{"compound": "(10-10) CaAgBi surface", "space_group": "P63mc, hexagonal", "system": "4.2 Å film", "method": "r²SCAN", "average nearest-neighbour interatomic distance [Å]": 2.879, "extent of the slab's atomic coordinates along the surface normal [Å]": 2.640, "closest atom–atom distance [Å]": 2.742}
{"compound": "Nb2IrPdSi2", "space_group": "Pmc21, orthorhombic", "system": "germanium incorporated on the silicon sublattice (Ge_Si) (site 1 of 2), 1 in 8", "method": "HSE06", "density of states within about 0.4 eV of the Fermi energy [states/eV per atom]": 0.363}
{"compound": "Ga3NP2", "space_group": "I-4m2, tetragonal", "system": "neutral antisite nitrogen on the phosphorus sublattice (N_P), 30-atom cell", "method": "HSE06", "calculated maximum gap around the Fermi energy [eV]": 1.103, "calculated ε(lowest unoccupied) − ε(highest occupied) [eV]": 1.103}
{"compound": "lead zirconium oxide (PbZrO3)", "space_group": "Imma, orthorhombic", "system": "gold incorporated on the lead sublattice (Au_Pb), 1 in 8", "method": "PBEsol", "remark": "doubtful", "total magnetization of the cell [μB]": 0.358, "largest atomic spin magnetic moment [μB]": 0.093}
{"compound": "Co2AgSn4", "space_group": "R-3m, rhombohedral", "method": "HSE06", "density of states within about 0.2 eV of the Fermi energy [states/eV per atom]": 0.386}
{"compound": "(110) Sc3Rh2Al surface", "space_group": "P4/mmm, tetragonal", "system": "9.1 Å film", "method": "r²SCAN", "surface formation energy [J/m^2]": 1.58}
{"compound": "Ca2Pt3AlSi4", "space_group": "C222, orthorhombic", "method": "SG4", "density of states within about 0.4 eV of the Fermi energy [states/eV per atom]": 0.356}
{"compound": "A15 V3Au", "space_group": "Pm-3n", "system": "In substituting for Au, 1 in 8", "method": "HSE06", "density of states within about 0.4 eV of the Fermi energy [states/eV per atom]": 0.768}
{"compound": "GeSi5", "space_group": "P63mc, hexagonal", "method": "HSE12s", "calculated maximum gap around the Fermi energy [eV]": 0.895, "calculated ε(lowest unoccupied) − ε(highest occupied) [eV]": 0.895}
{"compound": "germanium diphosphide (GeP2)", "space_group": "Pa-3, cubic", "method": "PET-OMat-S (machine-learned potential)", "atomic volume [Å3/atom]": 18.4}
{"compound": "(100) ordered Cd0.6Hg0.4Te surface", "space_group": "Imm2, orthorhombic", "system": "9.2 Å film", "method": "PET-OMat-S (machine-learned potential)", "surface formation energy [J/m^2]": 0.15}
{"compound": "LaCu6Si2", "space_group": "P4/mmm, tetragonal", "method": "PET-OMAD-S (machine-learned potential)", "Hill shear modulus [GPa]": 52.04, "polycrystalline Young's modulus (Hill) [GPa]": 136.4, "C11 [GPa]": 203.6, "C12 [GPa]": 49.85, "C13 [GPa]": 101.5, "C33 [GPa]": 169.6}
{"compound": "Be2Zn3SSe4", "space_group": "I-4m2, tetragonal", "system": "neutral antisite zinc on the sulfur sublattice (Zn_S), 50-atom cell, from the pure elements", "method": "SevenNet-0 (machine-learned potential)", "ΔE_f [eV]": 3.13}
{"compound": "VNi2Al3", "space_group": "P4/mmm, tetragonal", "method": "MACE-MPA-0 (machine-learned potential)", "incompressibility [GPa]": 147}
{"compound": "(100) MgPd8 surface", "space_group": "I4/mmm, tetragonal", "system": "16.5 Å film", "method": "vdW-DF3-opt1", "density of states within about 0.2 eV of the Fermi energy [states/eV per atom]": 1.359}
{"compound": "(100) Ta2Ni3 surface", "space_group": "P4/nmm, tetragonal", "system": "9.4 Å film", "method": "r²SCAN", "density of states within about 0.2 eV of the Fermi energy [states/eV per atom]": 0.780}
{"compound": "2Ha-tantalum(IV) selenide", "method": "rVV10", "unit-cell parameter a [Å]": 3.496, "c lattice constant [Å]": 13.09, "experiment": "a = 3.434, c = 12.692 Å (2H)"}
{"compound": "K2TlInO4", "space_group": "P2/m, monoclinic", "method": "r²SCAN", "unit-cell parameter a [Å]": 5.861, "b lattice parameter [Å]": 3.375, "c lattice constant [Å]": 6.409}
{"compound": "Pt5In2", "space_group": "Cccm, orthorhombic", "system": "neutral antisite indium on the platinum sublattice (In_Pt) (site 1 of 3), 28-atom cell", "method": "r²SCAN", "density of states within about 0.4 eV of the Fermi energy [states/eV per atom]": 0.417}
{"compound": "Pt4Ni5", "space_group": "I4/mmm, tetragonal", "method": "r²SCAN", "unit-cell parameter a [Å]": 7.846, "c lattice constant [Å]": 3.759, "mass density [g/cc]": 15.41, "average nearest-neighbour interatomic distance [Å]": 2.520, "closest atom–atom distance [Å]": 2.508}
{"compound": "(111) La6In2N surface", "space_group": "Fm-3m, cubic", "system": "17.5 Å film", "method": "HSE06", "calculated energy band gap [eV]": 0.00}
{"compound": "(110) MoCoSi surface", "space_group": "F-43m, cubic", "system": "9.7 Å film", "method": "LDA", "remark": "doubtful", "WF [eV]": 4.69}
{"compound": "BaCuN", "space_group": "P-1", "system": "neutral H interstitial, 36-atom cell", "method": "HSE06", "calculated maximum gap around the Fermi energy [eV]": 0.531, "calculated ε(lowest unoccupied) − ε(highest occupied) [eV]": 0.000}
{"compound": "(100) Rb2KOCl surface", "space_group": "Cmcm, orthorhombic", "system": "8.2 Å film", "method": "HSE03", "E_vac − E_CBM [eV]": 1.22}